Crystal & Symmetry & Case & Method & Remark & Surface energy per unit area [J/m²] & measured \\
\hline
ZB indium phosphide & - & (110) facet, 4.2-Å-thick slab & DFT (PBEsol) & - & 0.56 & surface energy 0.86 J/m² ((110) face, fracture surface energy) \\
B1 zirconium nitride & - & (110) facet, 9.8-Å-thick slab & PET-OMAD-S (machine-learned potential) & - & 2.83 & - \\
CsCl-type TiCo & - & (110) facet, 6.3-Å-thick slab & SevenNet-l3i5 (machine-learned potential) & - & 1.42 & - \\
Al3PAs2 & No. 119 & (100) facet, 9.9-Å-thick slab & PBE+D3 & doubtful: it includes the strain energy of another functional's geometry & 0.95 & - \\
SrB6 & Pm-3m & (110) surface, 14.8 Å film & PBEsol+D3 & doubtful: it includes the strain energy of another functional's geometry & 3.27 & - \\
PbSi5C6 & No. 157 & (10-10) facet, 14.4-Å-thick slab & DFT (PBEsol) & doubtful: it includes the strain energy of another functional's geometry & 2.54 & - \\
MnP-type NiSi & Pnma & (100) surface, 7.8 Å film & SevenNet-0 (machine-learned potential) & - & 1.70 & - \\
CaGaN & P4/nmm & (100) surface, 8.8 Å film & DFT (PBE) & doubtful: it includes the strain energy of another functional's geometry & 1.13 & - \\
GeSiN2O & No. 4 & (100) facet, 4.8-Å-thick slab & DFT (PBEsol) & - & 1.70 & - \\
indium beryllium nitride (InBeN) & No. 64 & (001) facet, 10.1-Å-thick slab & DFT (PBEsol) & - & 1.63 & - \\
L12 Fe3Ga & - & (111) facet, 6.2-Å-thick slab & MACE-MPA-0 (machine-learned potential) & - & 1.74 & - \\
AgBiAsI & No. 156 & (11-20) facet, 8.5-Å-thick slab & DFT (PBE) & - & 0.24 & - \\
Mn-Cu compound Mn2Cu3 & No. 12 & (100) facet, 3.7-Å-thick slab & DFT (PBE) & doubtful: it includes the strain energy of another functional's geometry & 1.97 & - \\
CoCu2 & Fm-3m & (110) surface, 5.9 Å film & MACE-MPA-0 (machine-learned potential) & - & 1.00 & - \\
WC-type niobium nitride & No. 187 & (11-20) facet, 4.4-Å-thick slab & PET-MAD-S 1.6 (machine-learned potential) & - & 3.22 & - \\
ordered Ga0.5Al0.5Bi & No. 156 & (11-20) facet, 4.5-Å-thick slab & DFT (PBEsol) & - & 0.37 & - \\
rock-salt TiN & Fm-3m & (110) surface, 5.9 Å film & PET-MAD-S 1.6 (machine-learned potential) & - & 3.08 & - \\
cobalt tungsten phosphide (CoWP) & No. 62 & (010) facet, 5.6-Å-thick slab & DFT-LDA & doubtful: it includes the strain energy of another functional's geometry & 3.06 & - \\
zinc-blende GaN & F-43m & (110) surface, 11.1 Å film & DFT (PBEsol) & - & 1.94 & - \\
zinc-blende ZnTe & - & (110) facet, 8.6-Å-thick slab & DFT (PBE) & doubtful: it includes the strain energy of another functional's geometry & 0.30 & surface energy 0.56 J/m² ((110) face, fracture energy, fracture experiments) \\
orthorhombic BaI2 & Pnma & (001) surface, 15.9 Å film & r2SCAN meta-GGA & doubtful: it includes the strain energy of another functional's geometry & 0.18 & - \\
LiNbO3-type lithium tantalate & - & (11-20) facet, 10.4-Å-thick slab & DFT (PBE) & - & 1.12 & - \\
Pb4SnS2Se3 & No. 166 & (11-20) facet, 6.5-Å-thick slab & DFT (PBE) & - & 0.46 & - \\
ordered PbS0.5Se0.5 & No. 166 & (11-20) facet, 4.2-Å-thick slab & r2SCAN meta-GGA & doubtful: it includes the strain energy of another functional's geometry & 0.23 & - \\